Simulation summary

Task: estimate the r2SCAN+rVV10 result for an isolated O atom on suspended pristine monolayer h-BN (remark: bonds of the sheet break open; the atom probably desorbs more easily than it passes).
Answer: zero-point correction to the barrier to pass through the sheet from where it lands 0.01 eV